{"formula": "interstitial F in amorphous In-Ga-Zn-O with an In:Ga:Zn atomic ratio of 10:1:1", "case": "charge state -1, fluoride ion, bond lengths F–Zn 2.10 Å, F–In 2.17 and 2.35 Å", "xc": "r²SCAN", "remark": "a learned potential made the glass", "highest harmonic wavenumber of the defect with the host atoms frozen [cm-1]": 406, "Bader charge of that F [e]": -0.81}
{"formula": "IGZO (InGaZnO4)", "sg": "P2/m, No. 10", "case": "Zn vacancy adjacent to H at an interstitial site, no cation disorder, net spin moment per supercell 1 μB in charge state +2 and 0 μB in charge state +1", "xc": "HISS", "remark": "such values missed their lab check", "E_rel (q = +2, from the q = +1 geometry) [eV]": 1.15, "Huang–Rhys factor in charge state +2, starting from the geometry of charge state +1": 36, "effective phonon energy ħΩ in charge state +2, along the +2/+1 configuration coordinate [meV]": 28, "E_rel (q = +1, from the q = +2 geometry) [eV]": 1.41, "Huang–Rhys factor in charge state +1, starting from the geometry of charge state +2": 40, "effective phonon energy ħΩ in charge state +1, along the +2/+1 configuration coordinate [meV]": 31}
{"formula": "silicon (Si)", "case": "Fe at an interstitial site, charge 0, spin 1, about Td symmetry, nucleus: Si with 4 Si at 2.35 to 2.36 Å, 4.52 Å from the atom with the most spin, mean of 12 alike", "xc": "r2SCAN on HSE06 geometries", "remark": "the isotropic part lacks core polarization", "isotropic hyperfine interaction with the ²⁹Si nucleus [MHz]": -2.86, "anisotropic part b of the silicon-29 hyperfine interaction (where A∥ = a + 2b) [MHz]": -0.47}
{"formula": "amorphous multicomponent oxide with In, Ga and Zn cations in a mole ratio of 4:2:3", "case": "O atom (bonded to 3 In; 2.54 Å from the defect) at an O vacancy holding two H (charge +2; as one H on metal and a hydroxyl; the missing O was bonded to 4 In; nearest metals In at 2.1 Å, In at 2.3 Å, In at 2.6 Å, In at 2.6 Å and In at 3.3 Å)", "xc": "r²SCAN", "remark": "not checked against measurements; a learned potential made the glass; without the cell's charged background, about 0.2 eV higher per unit of positive charge; with the core hole its sign may differ", "initial-state O 1s core-level shift (CLS) from the mean O binding energy in the defect-free film [eV]": 0.25, "initial-state oxygen 1s core-electron binding energy minus that of the same atom without the defect [eV]": 0.42}
{"formula": "β-Si3N4(0001) with 6.0 NH2/nm² and 6.0 NH/nm²", "case": "gain peak (mostly the antisymmetric N-C stretch of CH3 bonded to N) in the infrared difference spectrum (after less before, reacting groups only, field normal to the surface, 20 cm-1 line width) of the step N-H* + HfCp(NMe2)3 → N-Hf(C5H5)(NMe2)2* + HNMe2, simulation cell of 1.5 nm²", "xc": "r2SCAN+rVV10", "remark": "not checked against measurements; the product may have lower forms", "increase in infrared intensity per cell (equivalent single line of the same height) [km/mol]": 25}
{"formula": "NO adsorbed on bare Ti(0001)", "case": "coverage 0.84 per nm², intact", "xc": "RPBE", "remark": "the same calculation in r2SCAN+rVV10 missed its lab check; the slab's magnetism is unchecked; at best metastable, as a reacted form is lower in r2SCAN+rVV10", "ΔE_ads (negative means binding) [eV]": -4.92}
{"formula": "bixbyite indium oxide", "case": "Cu at the In position, charge -1, spin 1/2, on the In site with 6 O at a mean 2.19 Å, about C2 symmetry, nucleus: In with 6 O at 2.13 to 2.23 Å, 3.72 Å from the atom with the most spin, mean of 2 alike", "xc": "HSE", "remark": "the isotropic part lacks core polarization", "smallest-magnitude principal component of the indium-115 hyperfine interaction [MHz]": -1.57, "A(¹¹⁵In) principal value (second largest in magnitude) [MHz]": -4.90, "¹¹⁵In hyperfine A-tensor eigenvalue with the largest absolute value [MHz]": -4.96}
{"formula": "WSi2", "sg": "I4/mmm", "case": "randomly placed C atoms on Si sites, 5.8 per 100 lattice sites, or 9% of the Si sites, atoms at rest, averaged over directions", "xc": "LDA + Kubo-Greenwood on PBEsol geometries", "remark": "not checked against measurements; over 15% unsure, as the sampled cells differ; the extrapolation to zero broadening is over 20% unsure; the host has few or slow carriers, so it may be off severalfold; many defects may have changed form on relaxing; some light atoms bonded to each other", "ρ0 [μΩ·cm]": 77.0, "ρ_res/c (c = defect concentration) [μΩ cm per % of sites]": 13}
{"formula": "one Ag atom on free-standing pristine monolayer 1H-WSe2, at 2% biaxial tension", "xc": "HSE06+rVV10 on r2SCAN+rVV10 geometries", "remark": "the same calculation in r2SCAN+rVV10 missed its lab check", "binding energy at the global-minimum site with respect to the free atom, positive if bound [eV]": 0.62, "relative energy of the permeation transition state (reference: isolated atom) [eV]": 2.50}
{"formula": "asymmetric 22.6° grain boundary (13 -11 3)/(7 13 -9) (Σ13) in fluorite CoSi2", "xc": "GGA-PBEsol", "remark": "not checked against measurements", "interfacial energy of the grain boundary [J/m²]": 1.01}
{"formula": "polar orthorhombic (Pca21) HfO2 with uncompensated vacancies on 1.56% of the O sites", "case": "clamped to the polar phase's (111) plane at +2% biaxial strain, in its own lowest orientation, Hf32O63 cell", "xc": "r2SCAN+rVV10", "mean net Bader charge of Hf [e]": 2.70, "mean net Bader charge of O [e]": -1.37}
{"formula": "Σ5 (110)/(7-10)[001] asymmetric tilt grain boundary in bcc Ta", "xc": "r²SCAN", "remark": "may depend on the cell's size", "nearest-neighbor Ta-Ta distance (shortest) [Å]": 2.64}